At the HSE06@PBE level, alpha-cristobalite SiO2 [P41212] shows a computed maximum gap around the Fermi energy of 7.347 eV and a computed HOMO-LUMO gap of 7.347 eV. Experimentally, SiO2 (quartz, P3121) has a band gap of 9.3 eV (single crystal, 298 K, indirect).